Computed values

* 4H-silicon carbide (P6₃mc), point defect Niᵢ, 4H, q = +1, 1 unpaired spin(s), phonon–carrier scattering neglected, 1×10^20 cm⁻³ defects: HSE06 (partly with r²SCAN force constants) + T-matrix and Boltzmann transport (remark: the same calculation in r2SCAN missed its lab check on dopants that give free carriers; the defect's scattering is probably a little low; leaves out scattering by the defect's spin or reorientation; rough, as its electronic state depends on the k-points) κL (⊥ c, 300 K) 179 W/mK, lattice thermal conductivity along the c axis at room temperature 164 W/mK